Formula & Space group & Case & Method & Remark & Result \\
\hline
O1-NiO2 & - & - & LDA+U & doubtful: it relaxed to a cell whose proportions differ from the given one's by over 8% & lowest Γ-point phonon frequency excluding acoustic modes (imaginary reported as negative) 548.5 1/cm \\
CaSrNI & P-3m1 & -1% biaxial strain in the (0001) plane & r²SCAN+SOC & - & computed direct band gap 2.433 eV \\
TaTi2C & P63/mmc & - & PBEsol & doubtful: the cell is unstable against strain in DFT & C11 -189.5 GPa; C12 660.0 GPa; C13 86.98 GPa; C33 296.9 GPa; C44 13.80 GPa \\
Zn2NaKAs2 & P-3m1 & - & PET-OMat-S (machine-learned potential) & without LO-TO splitting & highest Γ-point phonon frequency 234 1/cm \\
Na2LiWO3F3 & R3 & - & r²SCAN & - & average volume per atom 12.3 Å^3/atom \\
AuScO & P4/nmm & - & PBEsol & - & C44 20.41 GPa; isotropic Poisson ratio (VRH) 0.357; isotropic aggregate VP 4.006 km s⁻¹; vt (polycrystal) 1.891 km s⁻¹; Debye temperature from elastic wave velocities 257.3 K \\
B5PAs2Sb2 & Imm2 & - & r²SCAN & - & harmonic average of the effective mass of holes over crystal directions 0.220 m₀ \\
Cd4Mg2TeSSe4 & C2/m & - & PET-MAD-S 1.6 (machine-learned potential) & - & Debye temperature from elastic wave velocities 274.5 K \\
Ti5Nb3 & P4/mmm & - & r²SCAN & - & average volume per atom 17.4 Å^3/atom \\
Sn2CaSe3 & P-3m1 & - & PBEsol & doubtful: the gap is so narrow that the bands may be inverted & conduction-band effective mass 0.12 m₀ \\
A15 PtTa3 & - & - & EAM (force field) & - & isotropic aggregate VP 3.808 km s⁻¹; vt (polycrystal) 1.739 km s⁻¹; Debye temperature from elastic wave velocities 222.2 K \\
GaAl3P3As & P3m1 & - & r²SCAN & - & E_form -0.65 eV/atom \\